Computed values

DFT (r2SCAN) run on amorphous Ga-Zn mixed oxide with a molar Ga-to-Zn ratio of 5:1, O atom (bonded to 3 Ga; to 4 Ga without the defect; 3.94 Å from the defect) at two interstitial H from a split H2 (charge 0; as one H on metal and a hydroxyl; the metals nearest to either H are Ga at 1.6 Å, Ga at 2.4 Å, Ga at 2.5 Å, Zn at 2.8 Å and Ga at 3.0 Å) (remark: such values missed their lab check; a learned potential made the glass) finished: C_Q (e²qQ/h) of ¹⁷O = 4.25 MHz, electric field gradient asymmetry parameter = 0.09
binary-encounter-Bethe (BEB) theory on G0W0 levels//ωB97X-D3(BJ) run on gaseous TeMe(NiPr2), name: (diisopropylamido)(methyl)tellurium (remark: not checked against measurements) finished: electron-impact TICS at 8 eV = 0.164 Å², electron-impact TICS at 10 eV = 1.32 Å², electron-impact TICS at 12 eV = 2.63 Å², electron-impact TICS at 15 eV = 5.89 Å², electron-impact TICS at 20 eV = 12.6 Å², electron-impact TICS at 30 eV = 21.8 Å²
r²SCAN+rVV10 run on Si0.5Ge0.5(100)-(2×1), with one H on each dimer atom, etch step (*Ge)2(*SiH)Ge• + CH3Cl(g) → (*Ge)2(*SiH)GeCl + CH3(g) (the dangling bond taking Cl from CH3Cl), 1.22 nm² cell (remark: one random arrangement of the alloy) finished: dipole change Δμ per cell along the outward surface normal (TS minus starting surface) = 0.14 e Å, Hirshfeld atomic charge q(Ge) of the reacting atom at the TS = 0.06 e, Hirshfeld atomic charge q(C) of the reacting atom at the TS = -0.09 e, Hirshfeld atomic charge q(Cl) of the reacting atom at the TS = -0.10 e, change in supercell dipole along the outward surface normal, from the pre-reaction surface to the post-reaction surface free of gaseous products = -0.21 e Å
PBE0-D3(BJ)/SMD//B3LYP-D4 with 12 explicit outer waters run on reaction [In(C₃H₄N₂)₂(H₂O)₄]³⁺ ⇌ [In(C₃H₄N₂)₂(OH)(H₂O)₃]²⁺ + H⁺ in aqueous solution, ligand, in any protonation state: pyrazole (remark: the same calculation in ωB97M-V/SMD missed its lab check; the method's mean absolute error on like measurements is 2.2 log units) finished: acid ionization constant (pK_a) at 25 °C = 0.2
r²SCAN+rVV10 run on shorted FeCAP made of (001)-oriented Pca21 Hf₀.₅Zr₀.₅O₂ and Mo(110) electrodes, 8 cation planes thick, ordered alloy, bcc Mo strained to fit the film, abrupt single-domain model, polarization counted from cubic fluorite, with Zr in place of all the outermost cations at its top interface, polarized away from the top interface, at the interface that the polarization points away from (remark: not checked against measurements) finished: distance along the interface normal from the film's last cations to the 1st electrode layer = 2.77 Å, buckling of the first electrode layer = 0.30 Å, net Bader charge on the half of the electrode adjacent to the interface = 2.83 e/nm², mean Bader charge q_Bader of the film's outermost O = -1.25 e, height of the film's outermost O atom relative to its last cation plane = 1.37 Å
hybrid DFT (HSE06) run on m-HfO₂, N–Ta defect pair (N_O–Ta_Hf), charge -1, spin 1/2, on the O site with 4 Hf at a mean 2.20 Å, about C1 symmetry, nucleus: O with 3 Hf at 2.14 to 2.22 Å and 1 Ta at 2.18 Å, 2.18 Å from the atom with the most spin finished: isotropic part of the ¹⁷O hyperfine tensor = 0.68 MHz, anisotropic part b of the ¹⁷O hyperfine interaction (A∥ = a_iso + 2b) = -5.26 MHz, nuclear quadrupole coupling constant of ¹⁷O = -1.38 MHz, asymmetry parameter η = 0.38, Voronoi spin population of the atom = 0.050 electrons, PAW-sphere p spin population of the atom = 0.011 electrons
DFT (r2SCAN) run on c-BN, diffusion of interstitial Ge, path: the lowest for long-range travel, charge 0 (remark: not checked against measurements) finished: migration energy ΔEm = 6.06 eV, migration volume (positive if pressure raises the barrier) = -0.3 Å³, strain derivative of the migration barrier for biaxial strain in the (001) plane (tensile positive), minimum over orientations = -81 meV/%, strain derivative of the migration barrier for biaxial strain in the (001) plane (tensile positive), maximum over orientations = 58 meV/%, lowest (signed) strain coefficient of the migration energy among orientations, under uniaxial tension along [110] = -129 meV/%, highest change in migration barrier per unit tensile strain over all orientations, uniaxial stress along [110] = 121 meV/%
DFT (r2SCAN) run on alpha-Al₂O₃ (R3̄c, #167), Pt incorporated on the Al sublattice (Pt_Al), overall spin moment 1 μB when the defect charge is 0, 2 μB when it is -1 (remark: this method missed its lab check) finished: (-/0) CTL above the VBM = 4.02 eV, (-/0) CTL below the CBM = 3.13 eV
hybrid DFT (HSE06) run on HfZrO4 (Pc), Mg on Hf's site next to a vacancy of O, polar orthorhombic phase, Hf and Zr in alternate (001) planes, charge +1, spin 1/2, on the O site with 2 Hf and 1 Zr at a mean 2.11 Å, about C1 symmetry (remark: this charge is never the stable one) finished: total spin population on the Hf atoms = 0.00 electrons, total spin population on the Mg atoms = 0.00 electrons, total spin population on the O atoms = 1.03 electrons, total spin population on the Zr atoms = -0.03 electrons
PW6B95-D3(BJ)//ωB97X-D3(BJ) run on the gas-phase ligand exchange Ru(C2H5)Cp(CO)2 + BCl3 → RuCpCl(CO)2 + BCl2CH2CH3 (remark: not checked against measurements) finished: enthalpy of activation at 298 K (singlet pathway, from separated reactants) = 33.6 kJ mol⁻¹
RPBE ΔSCF on r²SCAN+rVV10 geometries run on adsorbate-free Ti (0001) facet, C atom (in C5HF4O2; bonded to 2 C and O, and to Ti of the surface) of reacted hexafluoroacetylacetone (enol) (split into C5HF4O2 (on Ti), 2 × F (on Ti) and H (on Ti)), coverage 0.84 × 10¹⁴ cm⁻² (remark: its lab check passed, but had no case like this; other products may be lower) finished: C 1s core-level binding energy relative to EF (calibrated against one experimental peak) = 286.33 eV
r²SCAN-D4//ωB97X-D3(BJ) run on reactant complex of the gas-phase ligand exchange SiH(CH3)2(N(CH3)2) + AlH3 → SiH2(CH3)(N(CH3)2) + AlH2(CH3), 2S+1 = 1 (remark: not checked against measurements) finished: H(298 K) − ΣH(free reactants, 298 K) = -127.3 kJ mol⁻¹
DFT (r2SCAN) run on a-In–Ga–Zn–O with cation ratio In:Ga:Zn = 3:1:1, O atom (neighbours Zn at 1.91 Å (which has 4 O), In at 2.04 Å (4 O), In at 2.11 Å (5 O); 2.33 Å from the defect) at an O vacancy (charge 0; the missing O was bonded to 2 In and 2 Zn; nearest metals Zn at 1.5 Å, In at 1.9 Å, In at 2.3 Å, Zn at 2.3 Å and Zn at 3.5 Å) (remark: such values missed their lab check; a learned potential made the glass; it may ionize in a larger cell) finished: C_Q (e²qQ/h) of ¹⁷O = 5.42 MHz, electric field gradient asymmetry parameter = 0.55
LAK on r²SCAN geometries run on amorphous InGaZnO4, O vacancy holding one H (charge 0; as H on metal; the missing O was bonded to 3 In and 1 Zn; nearest metals Zn at 1.8 Å, In at 2.2 Å, In at 2.4 Å, In at 2.4 Å and Ga at 3.7 Å) (remark: not checked against measurements; a learned potential made the glass; it may ionize in a larger cell; this form is never the stable one in HSE06) finished: standard deviation σ of the entire In, Ga and H hyperfine pattern in ESR = 695.4 mT, standard deviation σ of the entire In, Ga and H hyperfine pattern in ESR after removing the nucleus with the largest contribution = 58.8 mT, participation ratio (PR) of the spin density as a fraction of a roughly 170-atom cell = 0.038
DFT (r2SCAN) run on Ta solute at the Σ9(114)[11̄0] STGB in fcc Cu, one segregated atom for every 1.08 nm² of boundary (remark: only its sign was checked against measurements) finished: Rice-Wang ΔW_sep per solute, most favorable free-surface site on either side of the fracture (< 0 embrittling) = 0.39 eV, ΔW_sep (solute at its lowest-energy fracture-surface site) = 0.06 J/m^2
r²SCAN on r²SCAN+rVV10 geometries run on amorphous Nb2O5, reaction Nb-O + HF → Nb-F + H-O of one molecule with one Nb-O bond, mean over 3 typical bonds (remark: barely checked against measurements; a learned potential made the glass; probably about 0.2 eV too low, to judge by coupled cluster on molecules; the search is unsure in glasses with a metal; many such bonds gave no path; at some sites the attacked bond doesn't fully break; at some sites a higher saddle may lie on the way) finished: TS energy (relative to the isolated molecule and bare glass) = 0.42 eV
ωB97M(2) with measured sublimation enthalpies run on reaction Ni(CH2CHCH2)Cp(g) + 21/2 O2(g) → Ni(s) + 8 CO2(g) + 5 H2O(g) (remark: the same calculation in ωB97M-V missed its lab check) finished: reaction enthalpy at 298 K = -45.51 eV
rev-vdW-DF2 run on Pt(111) (clean surface), ordered monolayer of the sulfonic acid C6H6O3S (R-SO3H → RSO3* + ½ H2, R = phenyl), 2-molecule cell, 5 molecules/nm² (remark: this kind of calculation missed its lab check; such tilts were far too large; includes a rearrangement of the surface) finished: mean tilt angle θ of the tails relative to the surface normal = 1 °
rev-vdW-DF2 run on bilayer of WSiGeN4 (N-Si-N-W-N-Ge-N from the bottom) on WSiGeN4 (N-Ge-N-W-N-Si-N from the bottom) in AbBcBbA BcCaCcB stacking, site order: bottom to top, uppercase = anion (remark: not checked against measurements) finished: absolute VBM position (referenced to the vacuum above) = -5.547 eV, energy of the conduction band bottom with the top-side vacuum level set to zero = -4.046 eV
DFT-PBEsol run on 2H-WSe₂, O–vacancy defect pair (O_Se–V_Se), 2H polytype, experimental lattice parameters, -1 charge state, Cs with near-C3v symmetry finished: ⟨d(O–W)⟩ over 3 W neighbors of the defect O = 2.048 Å
PBE0-D3(BJ)//ωB97X-D3(BJ) run on the gas-phase protolysis Ti(CH3)2Cp2 + CH3OH → Ti(CH3O)(CH3)Cp2 + CH4 (remark: the same calculation in ωB97M-V missed its lab check on transition metals' reaction enthalpies) finished: heat of reaction ΔH at 298 K = -147.5 kJ mol⁻¹
DFT (r2SCAN) run on amorphous In-Ga mixed oxide with a molar In-to-Ga ratio of 2:1, Ga atom (neighbours O at 1.85, 1.89 and 1.94 Å; H at 1.58 Å; nearest metal In at 3.22 Å; 1.58 Å from the defect) at an O vacancy holding one H (charge +1; as H on metal; the missing O was bonded to 1 In and 2 Ga; nearest metals Ga at 1.9 Å, Ga at 2.5 Å, In at 2.6 Å, In at 2.9 Å and Ga at 3.6 Å) (remark: not checked against measurements; a learned potential made the glass; without the cell's charged background, about 0.2 eV higher per unit of positive charge; with the core hole its sign may differ) finished: initial-state Ga 1s core-level binding energy shift relative to the Ga average in the defect-free film = 0.29 eV, defect-induced initial-state shift in the Ga 1s binding energy of the same atom = 0.11 eV
DFT-PBEsol run on 2-atom Re nanocluster on the (0001) face of 4H-SiC, with one hydrogen atom bound to each outermost silicon atom, energetically lowest form found, including reactive binding to the surface (remark: the same calculation in r2SCAN+rVV10 missed its lab check; it reacts with the surface, and a lower structure may well be missing) finished: −E_form per atom of the adsorbed cluster, relative to isolated adatoms (positive = stable) = 1.00 eV, formation energy per atom with respect to bulk metal = 3.60 eV, average binding energy per atom of the supported cluster, free-atom reference (positive = bound) = 5.19 eV
PBE0-D3(BJ)/SMD//B3LYP-D4 run on hydrolysis of the Si–Ge bond in the SiGe cluster model Si(OH)₃-Ge(SiH₃)₃ by H2O in aqueous solution, pure water, 3 explicit water molecules added, via the associative pathway (remark: this method missed its lab check) finished: G_rel of the reactant complex (RC) at 25 °C, with the infinitely separated reactants set to zero = -0.9 kJ mol⁻¹, relative free energy ΔG of the adduct IM1 at 25 °C (separated reactants taken as zero) = 59.7 kJ mol⁻¹, ΔG(TS2, Si–Ge cleavage + H transfer) vs. separated reactants at 25 °C = 56.4 kJ mol⁻¹, relative Gibbs energy ΔG of INT2 (bond cleaved, incoming group bound to the central atom, 25 °C, separated reactants as zero) = 25.2 kJ mol⁻¹, G(product complex) − G(separated reactants) at 25 °C = -54.9 kJ mol⁻¹